Task: estimate the r2SCAN+rVV10 result for a single NbOCl₂ sheet adopting the NbOI₂ crystal structure (at +2% strain along the metal-oxygen chain axis with the other axis held, relaxed from a polar start) (remark: not checked against measurements).
Answer: smallest Nb-O separation for Nb atoms having 6 neighbors 1.79 Å, distance from 6-coordinate Nb to its farthest O neighbor 2.15 Å, smallest Nb-Cl separation for Nb atoms having 6 neighbors 2.44 Å and distance from 6-coordinate Nb to its farthest Cl neighbor 2.52 Å

Q: What does r2SCAN give for LiNbO₃ [R3c] (LiNbO₃-type phase, compressed in the [0001] direction under uniaxial stress conditions) (remark: past the first instability in r2SCAN)?
A: The shortest Nb–O bond length at peak stress among bonds present in the unstrained crystal is 1.92 Å, the maximum Nb–O bond length at peak stress (bonds as defined in the unstrained crystal) is 2.19 Å, the shortest Li–O bond length at peak stress among bonds present in the unstrained crystal is 1.92 Å and the maximum Li–O bond length at peak stress (bonds as defined in the unstrained crystal) is 1.95 Å.